crystal & symmetry & functional & calculated direct band gap [eV] & calculated band-gap energy (incl. SOC) [eV] & calculated minimum direct band gap with spin-orbit coupling [eV] \\
\hline
orthorhombic ClHORa & Pnma & HSE06 & 6.17 & 6.06 & 6.06 \\
orthorhombic AuInLa$_{2}$Te$_{5}$ & Cmc2$_{1}$ & HSE06 & 0.83 & 0.60 & 0.60 \\